InZrI6 (space group C2)
functional: HSE06
calculated direct band gap: 0.62 eV